r2SCAN gives PbZnTe2 (lead zinc telluride) (I-42d) an E_form of -0.38 eV per atom. HISS gives Cu2Sr2SiGe3 (Amm2) an electronic density of states near the Fermi level (within about 0.2 eV) of 0.261 states/eV per atom.